{"compound": "Sr2Hf2ZrO8", "space_group": "C2/m", "method": "r²SCAN", "crystallographic density D_x [g/cm3]": 6.312, "average nearest-neighbour interatomic distance [Å]": 2.126, "lattice parameter a [Å]": 11.87, "b-axis length [Å]": 6.492, "lattice parameter c [Å]": 5.488, "conventional unit cell angle β [°]": 110.8}
{"compound": "Pb3C", "space_group": "Cmme, No. 67", "method": "r²SCAN", "crystallographic density D_x [g/cm3]": 10.02, "average nearest-neighbour interatomic distance [Å]": 2.589, "lattice parameter a [Å]": 6.539, "b-axis length [Å]": 17.37, "lattice parameter c [Å]": 3.696, "average distance from the Pb site to its first coordination shell [Å]": 3.273}
{"compound": "YO3", "space_group": "Cmcm, No. 63", "method": "r²SCAN", "crystallographic density D_x [g/cm3]": 4.979, "average nearest-neighbour interatomic distance [Å]": 1.757, "lattice parameter a [Å]": 3.883, "b-axis length [Å]": 11.59, "lattice parameter c [Å]": 4.058, "average distance from the Y site to its 4 nearest neighbors [Å]": 2.264}
{"compound": "Sc4PSe3", "space_group": "I4/mmm", "method": "r²SCAN", "crystallographic density D_x [g/cm3]": 4.645, "average nearest-neighbour interatomic distance [Å]": 2.639, "lattice parameter a [Å]": 5.407, "lattice parameter c [Å]": 10.95, "average distance from the P site to its 6 nearest neighbors [Å]": 2.644}
{"compound": "CaAg2S4", "space_group": "I41/a", "method": "r²SCAN", "crystallographic density D_x [g/cm3]": 4.284, "average nearest-neighbour interatomic distance [Å]": 2.453, "lattice parameter a [Å]": 7.056, "lattice parameter c [Å]": 11.96, "average distance from the S site to its 2 nearest neighbors [Å]": 2.383}
{"compound": "CdIn2CaCl6", "space_group": "R3, No. 146", "method": "HSE06", "crystallographic density D_x [g/cm3]": 3.346, "average nearest-neighbour interatomic distance [Å]": 2.769, "lattice parameter a [Å]": 7.464, "lattice parameter c [Å]": 18.36, "average distance from the Cd site to its 6 nearest neighbors [Å]": 2.651}
{"compound": "W2MoRh", "space_group": "R-3m", "method": "r²SCAN", "crystallographic density D_x [g/cm3]": 15.20, "average nearest-neighbour interatomic distance [Å]": 2.750, "lattice parameter a [Å]": 2.755, "lattice parameter c [Å]": 28.25, "average distance from the Rh site to its 12 nearest neighbors [Å]": 2.752}
{"compound": "CrSiO3", "space_group": "Pmma, No. 51", "method": "r²SCAN+rVV10", "remark": "not the ground state", "crystallographic density D_x [g/cm3]": 3.568, "average nearest-neighbour interatomic distance [Å]": 1.701, "lattice parameter a [Å]": 9.369, "b-axis length [Å]": 2.893, "lattice parameter c [Å]": 4.399, "average distance from the Cr site to its 4 nearest neighbors [Å]": 1.985}
{"compound": "PtVSe4", "space_group": "C2/m, No. 12", "method": "r²SCAN+rVV10", "crystallographic density D_x [g/cm3]": 7.393, "average nearest-neighbour interatomic distance [Å]": 2.513, "lattice parameter a [Å]": 12.79, "b-axis length [Å]": 3.589, "lattice parameter c [Å]": 6.316, "conventional unit cell angle β [°]": 119.5}
{"compound": "Re3ZrS5Te3", "space_group": "P3m1, No. 156", "method": "r²SCAN+D3(BJ)", "crystallographic density D_x [g/cm3]": 7.736, "average nearest-neighbour interatomic distance [Å]": 2.512, "lattice parameter a [Å]": 3.415, "lattice parameter c [Å]": 25.35, "average distance from the Re site to its 6 nearest neighbors [Å]": 2.503}
{"compound": "Sn3As2Se6", "space_group": "P-31m", "method": "r²SCAN", "crystallographic density D_x [g/cm3]": 5.471, "average nearest-neighbour interatomic distance [Å]": 2.813, "lattice parameter a [Å]": 6.909, "lattice parameter c [Å]": 7.195, "average distance from the As site to its 6 nearest neighbors [Å]": 2.756}
{"compound": "Mg2HgTe3", "space_group": "Imm2, No. 44", "method": "PBEsol", "crystallographic density D_x [g/cm3]": 5.178, "average nearest-neighbour interatomic distance [Å]": 2.793, "lattice parameter a [Å]": 4.592, "b-axis length [Å]": 13.71, "lattice parameter c [Å]": 6.440, "average distance from the Mg site to its 4 nearest neighbors [Å]": 2.787}
{"compound": "HgBe2SSe2", "space_group": "Cmc2_1, No. 36", "method": "HSE06", "crystallographic density D_x [g/cm3]": 5.851, "average nearest-neighbour interatomic distance [Å]": 2.220, "lattice parameter a [Å]": 11.25, "b-axis length [Å]": 6.600, "lattice parameter c [Å]": 6.248, "average distance from the Be site to its 4 nearest neighbors [Å]": 2.210}
{"compound": "Sn2Hg2Se3Te", "space_group": "Amm2, No. 38", "method": "r²SCAN+rVV10", "crystallographic density D_x [g/cm3]": 7.729, "average nearest-neighbour interatomic distance [Å]": 2.800, "lattice parameter a [Å]": 8.300, "b-axis length [Å]": 4.006, "lattice parameter c [Å]": 12.96, "average distance from the Hg site to its 5 nearest neighbors [Å]": 2.975}
{"compound": "In2Mn7O6", "space_group": "C2/m, No. 12", "method": "r²SCAN", "crystallographic density D_x [g/cm3]": 5.697, "average nearest-neighbour interatomic distance [Å]": 2.123, "lattice parameter a [Å]": 17.89, "b-axis length [Å]": 3.100, "lattice parameter c [Å]": 7.742, "conventional unit cell angle β [°]": 105.3}
{"compound": "Co3Au3Sn2", "space_group": "Pm", "method": "PBEsol", "crystallographic density D_x [g/cm3]": 13.40, "average nearest-neighbour interatomic distance [Å]": 2.608, "lattice parameter a [Å]": 5.331, "b-axis length [Å]": 4.256, "lattice parameter c [Å]": 5.491, "conventional unit cell angle β [°]": 91.36}
{"compound": "TlCuPtSc", "space_group": "F-43m, No. 216", "method": "r²SCAN", "crystallographic density D_x [g/cm3]": 12.10, "average nearest-neighbour interatomic distance [Å]": 2.829, "lattice parameter a [Å]": 6.534, "average distance from the Tl site to its 8 nearest neighbors [Å]": 2.829}
{"compound": "Sc5As4S", "space_group": "I4/mmm", "method": "r²SCAN", "crystallographic density D_x [g/cm3]": 4.628, "average nearest-neighbour interatomic distance [Å]": 2.691, "lattice parameter a [Å]": 3.839, "lattice parameter c [Å]": 27.10, "average distance from the As site to its 6 nearest neighbors [Å]": 2.715}
{"compound": "SbTeO", "space_group": "I4/mmm, No. 139", "method": "r²SCAN", "crystallographic density D_x [g/cm3]": 6.621, "average nearest-neighbour interatomic distance [Å]": 2.455, "lattice parameter a [Å]": 3.970, "lattice parameter c [Å]": 16.89, "average distance from the Te site to its first coordination shell [Å]": 2.739}
{"compound": "RhMo3", "space_group": "Pm-3n, No. 223", "system": "+1.5% (110) biaxial strain", "method": "r²SCAN", "crystallographic density D_x [g/cm3]": 10.47, "average nearest-neighbour interatomic distance [Å]": 2.556, "smallest first-neighbour distance of rhodium [Å]": 2.752, "longest Rh–X distance (X = first-shell neighbor) [Å]": 2.805, "out-of-plane strain normal to (110) [%]": -1.450}
{"compound": "Sc4SiGe3", "space_group": "P-1, No. 2", "system": "ordered, space group P-1, 25% unlike pairs", "method": "r²SCAN", "crystallographic density D_x [g/cm3]": 4.689, "average nearest-neighbour interatomic distance [Å]": 2.655, "lattice parameter a [Å]": 6.575, "b-axis length [Å]": 6.577, "lattice parameter c [Å]": 8.026}
{"compound": "ZnCu2GeTe3Se", "space_group": "Amm2, No. 38", "system": "ordered, space group Cm, 42% unlike pairs", "method": "r²SCAN", "crystallographic density D_x [g/cm3]": 5.839, "average nearest-neighbour interatomic distance [Å]": 2.504, "lattice parameter a [Å]": 8.361, "b-axis length [Å]": 8.400, "lattice parameter c [Å]": 11.77}
{"compound": "Co7Ru", "space_group": "P-6m2, No. 187", "method": "r²SCAN", "crystallographic density D_x [g/cm3]": 9.560, "average nearest-neighbour interatomic distance [Å]": 2.484, "lattice parameter a [Å]": 5.024, "lattice parameter c [Å]": 4.082, "average distance from the Ru site to its 12 nearest neighbors [Å]": 2.517}
{"compound": "GaAlCu2Ni2Ru2", "space_group": "P4mm, No. 99", "method": "PBEsol", "crystallographic density D_x [g/cm3]": 9.335, "average nearest-neighbour interatomic distance [Å]": 2.477, "lattice parameter a [Å]": 2.920, "lattice parameter c [Å]": 11.34, "average distance from the Ni site to its 8 nearest neighbors [Å]": 2.456}
{"compound": "AlY3O6", "space_group": "Cmc2_1, No. 36", "system": "under 9 GPa", "method": "r²SCAN", "crystallographic density D_x [g/cm3]": 5.226, "average nearest-neighbour interatomic distance [Å]": 1.961, "shortest Al nearest-neighbor distance [Å]": 1.742}
{"compound": "Ta2HfC", "space_group": "Cmmm, No. 65", "system": "ordered, space group Cmmm, 44% unlike pairs", "method": "r²SCAN", "crystallographic density D_x [g/cm3]": 14.44, "average nearest-neighbour interatomic distance [Å]": 2.185, "lattice parameter a [Å]": 4.666, "b-axis length [Å]": 8.855, "lattice parameter c [Å]": 6.147}
{"compound": "CrMnIrNi", "space_group": "Pmmm", "method": "PBEsol", "remark": "not the ground state; doubtful", "crystallographic density D_x [g/cm3]": 12.92, "average nearest-neighbour interatomic distance [Å]": 2.507, "lattice parameter a [Å]": 3.530, "b-axis length [Å]": 3.560, "lattice parameter c [Å]": 3.658, "average distance from the Cr site to its 12 nearest neighbors [Å]": 2.534}
{"compound": "Zn2Ba", "space_group": "Imma, No. 74", "method": "r²SCAN", "crystallographic density D_x [g/cm3]": 5.766, "average nearest-neighbour interatomic distance [Å]": 2.894, "lattice parameter a [Å]": 5.060, "b-axis length [Å]": 8.113, "lattice parameter c [Å]": 7.523, "average distance from the Zn site to its 10 nearest neighbors [Å]": 3.216}
{"compound": "Ti2PdSb3", "space_group": "P-4m2", "method": "r²SCAN", "crystallographic density D_x [g/cm3]": 7.720, "average nearest-neighbour interatomic distance [Å]": 2.824, "lattice parameter a [Å]": 3.847, "lattice parameter c [Å]": 8.249, "average distance from the Ti site to its 9 nearest neighbors [Å]": 2.898}
{"compound": "In4Pt3IrSr2", "space_group": "P-4m2, No. 115", "method": "r²SCAN", "crystallographic density D_x [g/cm3]": 10.20, "average nearest-neighbour interatomic distance [Å]": 2.830}
{"compound": "LaBaC", "space_group": "P4/nmm, No. 129", "method": "r²SCAN", "crystallographic density D_x [g/cm3]": 5.045, "average nearest-neighbour interatomic distance [Å]": 2.803, "lattice parameter a [Å]": 4.785, "lattice parameter c [Å]": 8.289, "average distance from the C site to its 4 nearest neighbors [Å]": 2.558}
{"compound": "IrMn5", "space_group": "Amm2, No. 38", "method": "r²SCAN", "crystallographic density D_x [g/cm3]": 11.60, "average nearest-neighbour interatomic distance [Å]": 2.448, "lattice parameter a [Å]": 4.011, "b-axis length [Å]": 2.556, "lattice parameter c [Å]": 13.04, "average distance from the Ir site to its 12 nearest neighbors [Å]": 2.541}